At the PBEsol+D3(BJ) level, P_C in 2H-CSi (#186) (1 in 24) (remark: doubtful: it includes the strain energy of another functional's geometry) shows a ΔE_sub of 2.84 eV.
According to PBE, the (110) surface of CoMnPd2 (#47) (6.7 Å film) has a N(E) within ~0.2 eV of EF of 1.000 states/eV per atom, a degree of spin polarisation around EF of -74.46 % and a largest local magnetic moment (spin contribution) of 3.986 μ_B.
Measurements on B6Y (Pm-3m) find a work function of 2.22 eV (Richardson work function, thermionic emission). According to LDA, the (111) surface of B6Y (#221) (11.7 Å film) has an electron work function of 4.56 eV.
At the PET-OMAD-S+D3(BJ) (machine-learned potential) level, Cl substituting for Se (3-fold site) in Sb2Se3 (Pnma) (1 in 24) shows a ΔE_sub of -0.69 eV.